Relaxed structures from a DFT study of a Ga vacancy near the interface of SiO2 on the polar faces of GaN

They can include metastable forms and reference structures, such as a clean host or a free molecule. Learned potentials proposed many of the starting structures, and made any amorphous part.

A periodic cell (Ga157H12N150O146Si66, charge +2, net moment 1 μB), relaxed in HSE06:
531
Lattice="11.0371 11.4701 0 -11.9201 11.4701 0 0.483 -0.349 25.1699" pbc="T T T"
N 2.3 8.859 0.442
N -3.019 7.213 0.517
N -9.171 8.858 0.45
N -3.456 18.672 0.482
N -6.884 11.125 0.622
N 4.592 11.124 0.597
N -2.099 4.193 0.715
N 3.22 5.746 0.721
N 0.117 6.49 0.728
N -6.067 8.018 0.704
N 5.401 8.016 0.66
N -2.537 15.663 0.715
N 2.78 17.214 0.73
N -0.321 17.96 0.727
N -0.769 9.573 0.843
N 7.723 10.375 0.833
N -5.675 16.358 0.751
N 5.804 16.358 0.76
N -1.208 21.043 0.828
N -1.164 1.199 0.915
N 1.009 3.479 0.868
N -3.757 10.36 0.866
N -10.029 11.943 0.86
N 1.443 11.937 0.861
N -1.612 12.671 0.922
N -4.723 13.405 0.914
N 6.754 13.407 0.906
N 0.567 14.949 0.863
N -7.815 14.203 0.978
N 3.668 14.202 0.975
Ga 7.199 8.559 1.209
Ga -7.402 9.357 1.225
Ga 4.067 9.359 1.182
Ga -3.91 16.908 1.238
Ga -1.664 19.213 1.225
Ga -3.468 5.444 1.268
Ga 4.994 6.209 1.348
Ga 1.876 7.073 1.263
Ga -1.227 7.744 1.259
Ga -4.279 8.553 1.331
Ga -10.442 10.099 1.312
Ga 1.027 10.097 1.322
Ga 3.272 12.365 1.34
Ga 1.44 18.544 1.269
Ga -2.502 2.442 1.437
Ga 2.761 4.009 1.444
Ga -0.359 4.751 1.369
Ga -5.161 11.59 1.394
Ga 6.311 11.596 1.357
Ga -8.2 12.361 1.359
Ga -2.944 13.913 1.448
Ga 2.321 15.476 1.44
Ga -0.796 16.22 1.366
Ga 4.555 17.681 1.38
Ga 0.564 1.712 1.504
Ga -2.024 10.899 1.503
Ga 9.459 10.901 1.473
Ga 0.119 13.183 1.503
Ga -6.045 14.66 1.523
Ga 5.436 14.667 1.534
N 7.188 8.542 3.16
N -7.391 9.322 3.229
N 4.103 9.324 3.211
N -1.687 19.258 3.242
N -0.335 4.73 3.33
N -3.423 5.499 3.264
N 4.992 6.276 3.31
N 1.904 7.056 3.255
N -1.226 7.783 3.253
N -4.29 8.54 3.287
N 1.034 10.072 3.291
N 6.311 11.582 3.342
N -8.245 12.368 3.342
N 3.236 12.365 3.329
N -0.783 16.209 3.33
N -3.871 16.987 3.256
N 4.538 17.727 3.324
N 1.439 18.525 3.261
N 0.573 21.547 3.281
N 0.572 1.681 3.433
N 2.767 3.996 3.384
N 9.402 10.841 3.419
N -2.056 10.856 3.43
N -5.168 11.599 3.356
N 0.139 13.158 3.426
N -2.973 13.932 3.405
N 8.506 13.906 3.396
N -6.056 14.673 3.441
N 2.32 15.455 3.376
N 5.429 14.654 3.452
Ga 5.448 8.071 3.796
Ga 7.622 10.281 3.846
Ga -3.448 18.766 3.821
Ga 3.221 5.789 3.947
Ga 0.121 6.53 3.904
Ga -2.972 7.264 3.939
Ga -6.066 8.052 3.925
Ga -9.133 8.823 3.93
Ga 2.362 8.819 3.926
Ga -0.731 9.547 3.948
Ga 4.536 11.089 3.939
Ga 2.764 17.249 3.95
Ga -0.339 18.005 3.901
Ga -1.176 21.018 3.929
Ga 0.995 3.482 3.999
Ga -2.108 4.244 3.963
Ga -5.166 4.998 3.982
Ga -3.841 10.319 3.972
Ga -6.935 11.084 3.963
Ga -10.011 11.853 3.964
Ga 1.467 11.855 3.961
Ga 9.835 12.638 4.02
Ga -1.635 12.654 4.026
Ga -4.733 13.377 4.01
Ga 6.75 13.362 4.005
Ga -7.841 14.156 4.002
Ga 3.636 14.156 3.999
Ga 0.552 14.955 3.997
Ga -2.554 15.735 3.962
Ga -5.611 16.471 3.964
N 1 3.459 5.933
N -2.111 4.222 5.916
N 3.302 5.817 5.902
N 0.151 6.525 5.879
N -2.965 7.269 5.902
N -6.055 8.041 5.897
N 5.823 8.164 5.865
N -9.141 8.831 5.893
N 2.455 8.82 5.897
N -0.699 9.56 5.904
N 7.527 9.914 5.885
N -3.834 10.322 5.928
N -6.935 11.089 5.927
N 4.543 11.088 5.908
N -10.034 11.849 5.918
N 1.455 11.855 5.916
N 6.742 13.287 5.949
N -4.75 13.396 5.946
N 0.532 14.955 5.929
N -2.6 15.815 5.921
N 5.858 16.446 5.931
N -5.622 16.477 5.915
N 2.753 17.244 5.897
N -0.415 18.037 5.885
N -3.726 19.038 5.873
N -1.18 21.028 5.888
N 9.794 12.558 5.975
N -1.646 12.665 5.974
N -7.845 14.17 5.952
N 3.628 14.161 5.951
N 7.18 8.549 6.091
Ga -0.332 4.732 6.529
Ga 1.93 7.046 6.509
Ga -1.199 7.793 6.535
Ga -2.052 10.828 6.54
Ga 8.489 13.899 6.539
Ga -2.997 13.96 6.534
Ga -0.797 16.224 6.534
Ga 1.425 18.522 6.503
Ga 0.581 1.656 6.563
Ga 2.765 4.01 6.554
Ga -3.429 5.501 6.59
Ga 5.062 6.283 6.603
Ga -4.288 8.542 6.567
Ga -7.367 9.305 6.571
Ga 4.2 9.34 6.597
Ga 1.053 10.079 6.574
Ga 9.404 10.739 6.566
Ga 6.279 11.516 6.585
Ga -5.16 11.597 6.565
Ga -8.272 12.363 6.553
Ga 3.2 12.37 6.557
Ga 0.148 13.153 6.563
Ga -6.07 14.679 6.556
Ga 5.416 14.653 6.552
Ga 2.295 15.47 6.554
Ga -3.944 17.036 6.621
Ga 4.53 17.732 6.567
Ga -1.717 19.33 6.562
Ga 0.578 21.555 6.578
N 1.942 7.048 8.429
N 1.445 18.517 8.426
N 0.587 1.653 8.514
N 2.727 4.026 8.49
N -0.34 4.713 8.468
N -3.45 5.5 8.55
N 5.038 6.333 8.541
N -1.21 7.797 8.485
N -4.283 8.552 8.528
N -7.361 9.308 8.542
N 4.214 9.288 8.545
N 1.05 10.081 8.544
N -2.034 10.813 8.486
N 9.371 10.755 8.495
N 6.346 11.53 8.521
N -5.156 11.611 8.518
N -8.285 12.37 8.502
N 3.214 12.355 8.503
N 0.168 13.139 8.516
N 8.473 13.906 8.46
N -3.008 13.954 8.457
N -6.078 14.715 8.499
N 5.409 14.665 8.494
N 2.269 15.474 8.491
N -0.796 16.193 8.47
N 4.535 17.729 8.527
N -1.755 19.281 8.494
N 0.547 21.555 8.55
N -3.914 17.052 8.56
Ga 0.163 6.519 8.996
Ga 9.806 12.621 9.011
Ga -1.656 12.653 9.001
Ga -0.326 17.996 8.999
Ga -2.109 4.214 9.123
Ga 2.371 8.786 9.141
Ga -6.934 11.128 9.119
Ga 4.547 11.123 9.148
Ga -4.76 13.421 9.127
Ga 6.728 13.388 9.13
Ga -7.874 14.197 9.06
Ga 3.605 14.193 9.059
Ga -2.561 15.72 9.128
Ga 1.882 20.262 9.139
Ga 0.972 3.458 9.176
Ga 3.231 5.792 9.176
Ga -2.966 7.279 9.191
Ga -6.02 8.016 9.198
Ga -0.716 9.542 9.198
Ga -3.8 10.337 9.156
Ga 7.648 10.255 9.244
Ga -10.019 11.861 9.229
Ga 1.468 11.865 9.229
Ga 0.525 14.931 9.185
Ga 5.818 16.441 9.231
Ga 2.754 17.242 9.168
Ga -1.186 21.005 9.236
Ga 5.597 8.06 9.271
Ga -5.664 16.456 9.265
Ga -3.507 18.827 9.271
N 0.227 6.518 10.857
N 9.787 12.633 10.881
N -1.693 12.658 10.873
N -7.936 14.226 10.938
N 3.542 14.227 10.937
N -0.242 17.999 10.857
N -2.124 4.197 11.056
N 3.237 5.769 11.091
N 2.388 8.802 11.081
N -3.735 10.366 11.099
N -6.947 11.147 11.098
N 4.534 11.147 11.112
N -4.8 13.428 11.068
N 6.679 13.408 11.069
N -2.578 15.687 11.056
N 2.773 17.237 11.088
N 1.928 20.27 11.08
N 0.893 3.425 11.193
N -2.969 7.267 11.163
N -5.997 8.046 11.212
N -0.682 9.486 11.235
N 7.739 10.354 11.166
N 0.443 14.902 11.2
N 5.771 16.418 11.239
N -3.426 18.748 11.226
N 5.492 8.057 11.276
N -9.994 11.874 11.275
N 1.487 11.879 11.274
N -5.71 16.424 11.258
N -1.135 20.95 11.254
Ga -7.35 9.336 11.463
Ga 4.128 9.342 11.51
Ga -0.379 4.842 11.597
Ga -3.002 13.886 11.648
Ga -0.826 16.315 11.599
Ga 0.432 1.571 11.689
Ga -1.13 7.592 11.661
Ga -1.939 10.91 11.659
Ga 9.543 10.906 11.707
Ga -5.119 11.626 11.684
Ga 6.35 11.632 11.731
Ga -8.172 12.515 11.733
Ga 3.301 12.524 11.74
Ga -0.017 13.041 11.701
Ga 8.479 13.879 11.652
Ga -6.208 14.58 11.729
Ga 5.273 14.586 11.716
Ga -1.577 19.059 11.701
Ga 2.713 3.997 11.777
Ga -3.462 5.447 11.759
Ga 1.895 6.999 11.772
Ga 2.266 15.47 11.779
Ga -3.91 16.911 11.791
Ga 1.443 18.471 11.77
Ga -4.209 8.618 11.874
Ga 1.097 10.036 11.913
Ga 0.659 21.503 11.921
Ga 4.906 6.26 11.981
Ga 7.263 8.615 11.969
Ga 4.465 17.734 11.95
O -0.859 6.046 13.039
O -1.306 17.516 13.05
O -0.947 11.822 13.154
O 10.512 11.807 13.179
O -7.051 13.528 13.199
O 4.441 13.517 13.194
H 2.721 3.948 13.306
H 1.679 6.94 13.285
H 2.281 15.396 13.306
H 1.203 18.41 13.28
O -5.269 11.326 13.424
O -2.959 13.479 13.408
O 8.489 13.451 13.408
O -3.293 5.304 13.544
O 6.18 11.272 13.455
O 1.502 9.774 13.649
O -3.733 16.757 13.57
O 7.404 8.936 13.746
O -4.085 8.956 13.659
O -9.997 9.775 13.66
O 4.792 6.371 13.796
O 4.333 17.849 13.769
Si -1.878 5.581 14.236
Si -2.085 12.411 14.231
Si 9.377 12.409 14.25
Si -2.316 17.044 14.255
Si -4.4 10.375 14.382
Si 7.067 10.365 14.44
O -2.965 11.127 14.698
O 8.492 11.136 14.74
Si -6.973 13.899 14.81
Si 4.512 13.896 14.805
O -1.335 4.252 14.947
O 3.157 8.07 14.906
Si -9.091 9.489 14.949
O -5.868 15.102 14.877
O 5.615 15.1 14.871
O 2.698 19.532 14.908
Si 2.386 9.489 14.952
O -7.916 10.618 14.96
O 3.55 10.628 14.982
O -1.76 15.723 14.963
Si 3.922 6.665 15.129
Si 3.478 18.132 15.112
O 2.806 5.483 15.314
O -1.862 6.825 15.268
O -8.423 14.389 15.321
O 3.06 14.383 15.31
O 2.367 16.944 15.305
O -2.307 18.297 15.274
O -1.332 13.151 15.449
O -0.899 1.692 15.451
O 0.974 3.505 15.684
O -5.358 10.263 15.695
O 6.104 10.264 15.747
O -6.51 12.667 15.728
O 4.973 12.671 15.733
O 0.541 14.96 15.69
Si -0.591 3.213 15.932
Si 2.483 4.024 15.932
Si -1.024 14.669 15.938
Si 2.049 15.487 15.928
O -4.105 5.827 16.023
Si -6.733 11.077 15.974
Si 4.728 11.087 15.999
O -4.556 17.307 16.029
Si -5.148 15.78 16.166
Si 6.334 15.775 16.163
O 1.517 9.555 16.295
O 1.09 21.05 16.299
Si -2.961 6.932 16.437
Si -3.408 18.408 16.442
O -6.698 6.768 16.52
O 4.776 6.773 16.539
O -3.292 8.507 16.662
O 8.19 8.514 16.673
O -4.018 14.768 16.703
O 7.457 14.755 16.703
O -0.984 9.853 16.86
O -1.42 21.328 16.853
O -6.301 15.906 17.299
O 5.181 15.906 17.294
O -1.139 3.35 17.464
O 2.619 4.118 17.514
Si -2.46 9.634 17.495
Si 0.487 9.578 17.511
Si 9.029 9.64 17.498
O -7.226 10.8 17.486
O 4.222 10.823 17.507
O -1.575 14.805 17.468
O 2.194 15.578 17.509
Si 0.052 21.057 17.507
O -3.367 10.959 17.684
O 8.122 10.964 17.69
Si 4.828 17.398 17.843
Si 5.266 5.925 17.856
O -2.365 6.452 17.86
O -2.808 17.92 17.86
Si -2.665 3.196 18.046
Si -3.104 14.663 18.046
O 0.531 8.157 18.306
O 0.098 19.629 18.289
O -10.581 10.786 18.535
O 0.903 10.784 18.528
O -4.877 6.423 18.672
O 6.6 6.417 18.682
O -3.354 13.279 18.817
O 8.129 13.283 18.823
Si 2.748 4.858 18.924
O 4.063 5.81 18.92
Si 2.311 16.329 18.914
O 3.623 17.285 18.907
O -2.103 9.186 19.015
O 9.396 9.196 19.017
Si -7.033 11.278 19.02
Si 4.443 11.287 19.041
Si -3.907 11.776 18.991
Si 7.576 11.78 18.994
O -3.129 4.353 19.089
Si -3.348 5.961 19.054
O -3.563 15.82 19.093
Si -3.788 17.426 19.054
O 1.461 5.792 19.22
O -5.493 11.726 19.155
O 5.989 11.722 19.155
O 1.02 17.261 19.197
O -7.919 12.613 19.282
O 3.569 12.624 19.318
Si 0.989 7.29 19.599
Si 0.557 18.761 19.579
O 2.912 3.642 19.952
O -7.448 10.034 20.001
O 4.032 10.034 20.013
O 2.467 15.121 19.954
Si -10.72 11.321 20.063
Si 0.752 11.325 20.053
O 1.83 19.502 20.237
O 1.657 1.387 20.286
O 2.261 8.038 20.255
O -3.319 11.08 20.338
O 8.163 11.082 20.341
O 1.201 12.865 20.272
Si -8.785 13.556 20.282
Si 2.678 13.567 20.296
O -2.883 6.614 20.447
Si -2.045 10.097 20.359
Si 9.441 10.106 20.362
O -3.321 18.09 20.441
O -0.778 11.086 20.489
O 10.706 11.095 20.504
O -0.686 18.609 20.631
O -0.253 7.131 20.651
Si -8.604 9.362 20.93
Si 2.867 9.371 20.937
O -9.791 10.45 21.049
O 1.687 10.466 21.048
Si -1.718 7.36 21.288
Si -2.149 18.836 21.268
O -2.009 8.944 21.477
O -2.448 20.417 21.476
O -7.957 13.655 21.666
O 3.479 13.671 21.696
O 4.907 11.534 22.328
O -6.563 11.514 22.352
O -8.232 8.92 22.459
O 3.236 8.94 22.471
O -1.832 6.755 22.817
Si -7.085 12.951 22.805
Si 4.372 12.959 22.812
O -2.26 18.224 22.793
O -5.751 8.964 23.435
O 5.728 8.961 23.398
O 4.93 4.488 23.515
O 1.127 7.642 23.526
O 4.492 15.972 23.51
O 0.692 19.122 23.535
O -1.698 2.232 23.641
O -0.421 4.596 23.559
O 2.327 5.031 23.578
O 6.968 6.565 23.63
O -5.876 13.719 23.576
O -2.141 13.711 23.635
O 5.578 13.72 23.593
O -0.855 16.073 23.562
O 1.897 16.512 23.577
O -3.115 4.415 23.656
O -4.505 6.567 23.67
Ga 5.604 10.704 23.748
O -3.547 15.911 23.667
O 1.129 1.187 23.755
O 4.262 6.913 23.793
O -3.163 8.639 23.849
Si 2.285 8.704 23.776
Ga -5.87 10.705 23.789
O 9.919 10.653 23.836
O -4.128 11.229 23.842
O 7.348 11.219 23.801
O 0.676 12.662 23.761
O 3.829 18.397 23.827
Si 1.868 20.169 23.778
Ga 0.766 5.895 23.928
Si -2.951 7.054 23.941
O 8.316 8.626 23.851
O -9.806 10.201 23.89
O 1.633 10.197 23.89
O -1.567 10.653 23.859
Ga 0.337 17.371 23.925
Si -3.391 18.502 23.904
O -8.213 12.515 23.96
O 3.258 12.488 23.967
Ga -5.312 15.472 23.955
Ga 6.162 15.48 23.968
Ga -0.615 0.896 24.098
Si -1.688 3.772 24.058
Si 3.775 5.384 24.089
Si -5.74 7.562 24.103
Si 5.726 7.554 24.055
Ga -1.07 12.367 24.109
Si -2.12 15.247 24.057
Si 3.343 16.864 24.1
Si 8.451 10.171 24.228
Si -3.032 10.168 24.266
Si 1.866 11.745 24.269
Si -9.593 11.752 24.267
H 1.505 3.075 25.016
H -0.343 9.349 24.998
H 1.058 14.545 25.011
H -0.774 20.818 24.983
H -4.264 13.016 25.06
H 7.207 13.037 25.051
H -7.26 13.869 25.133
H 4.243 13.877 25.131
